Calculated properties

HSE06 run on m-hafnium(IV) oxide, tin–carbon defect pair (Sn_Hf–C_O), 4-fold Hf-coordinated O site, mean distance 2.20 Å, total magnetic moment 2 μB for q = 0 and 1 μB for q = -1, metastable configuration for q = 0 (remark: one charge is never the lowest (negative U); such energies were too low in their lab check) finished: vertical emission energy for radiative electron capture at charge state 0 = 2.10 eV, vertical optical ionization energy, electron to the conduction band, initial charge state -1 = 4.08 eV
r²SCAN+rVV10 run on OH-terminated α-cristobalite SiO2(101) with 4.9 single Si-OH groups per nm², loss peak (mostly the O-H stretch of weakly hydrogen-bonded OH bonded to Si) in the infrared difference spectrum (after less before, reacting groups only, field normal to the surface, 20 cm-1 line width) of the step Mg-O-H* + HfCl4 → Mg-O-HfCl3* + HCl (earlier: MgCp2 binds at O-H and loses Cp as CpH, then H2O replaces the grafted group's Cp with OH, releasing CpH), 1.6 nm² per periodic cell (remark: not checked against measurements; other bonds also changed, which the equation doesn't show; the product may have lower forms) finished: per-cell reduction in infrared intensity IIR, from peak height as a single-line equivalent = 10 km/mol